Calculated properties

According to LDA, Zr4AuGaN2 (zirconium gold gallium nitride) (No. 187) (remark: doubtful: it includes the strain energy of another functional's geometry) has a ΔEf of -1.4 eV/atom.
According to PBEsol, Nb3Mo4 (R3m) has a ΔEf of -0.1 eV/atom.
According to r2SCAN, Ti2CuAs4 (titanium copper arsenide) (No. 115) has a ΔEf of -0.5 eV/atom.
According to PBEsol, the Ta-Nb-Ru compound Ta2NbRu (No. 225) has a ΔEf of -0.3 eV/atom.